First-principles data

DFT (r2SCAN) gives Nb3Si (I-4) a density of 7.47 g/cm³, an energy above competing phases of 47 meV/atom, a cohesive energy of 6.44 eV/atom and a states at Fermi level of 0.69 per eV per atom. As measured, Nb3Si (Ni3P type) has a density of 7.3 g/cm³.